First-principles data

According to BEEF-vdW, a (010)-oriented surface of Sn₅S₆ (C2/m, monoclinic) (5.6 Å thick layer) has a work function of 5.07 eV.

At the HSE06 level, MgCu2SiTe4 (I-42m) shows a computed widest gap near the Fermi level of 1.558 eV and a computed gap between filled and empty levels of 1.558 eV.

At the r2SCAN+SOC level, MgSc2Au (P4/mmm) shows an energy of formation of -0.51 eV per atom.

According to optB88-vdW, V_{In} (q = 0) (site 3 of 3) in In₃GaAl₃N₇ (R3m, rhombohedral) (vs. pure elements, 42 atoms/cell) (remark: doubtful: it includes the strain energy of another functional's geometry) has a defect formation energy of 5.57 eV.

At the SG4 level, Hf_{W} (site 2 of 7) in W₁₃Cr₃ (Amm2, orthorhombic) (1 out of 26) shows a density of states within about 0.4 eV of the Fermi level of 0.549 states/eV per atom.

At the HISS level, Fe4Rh5Cu (P4/mmm) shows a net moment of 1.91 μB per atom.

According to CHGNet 0.3.0 (machine-learned potential), Pd₁₈Tl₂In₂₅ (R3m, rhombohedral) (far configuration) has an interaction energy of the pair (negative for attraction) of 0.018 eV.

At the r2SCAN+rVV10 level, N_{O} (site 4 of 6) in RbMnO₂ (P1̄, triclinic) (1 out of 12) (remark: not the ground state) shows a substitution energy of 3.45 eV.

At the HSE06 level, In₂Al₂AsSb₃ (Pm, monoclinic) shows a computed widest gap near the Fermi level of 0.381 eV and a computed gap between filled and empty levels of 0.381 eV.

At the PBEsol level, V_{Sb} (q = 0) (site 4 of 6) in InAl₅Sb₆ (Pm, monoclinic) (cell size N_atoms = 24) shows a mean outward shift of the defect site's first shell of neighbours of -0.250 Å and a largest shift of a host atom of 1.152 Å.

At the AM05 level, P substituting for Se (site 2 of 2) in Zn8S3Se2Te3 (Pm) (1 in 4) (remark: doubtful: it includes the strain energy of another functional's geometry) shows a substitution energy of 1.51 eV.

According to r2SCAN, the (100) surface of LaPtGe3 (P2/m) (12.7 Å film) has a surface energy of 1.06 J/m².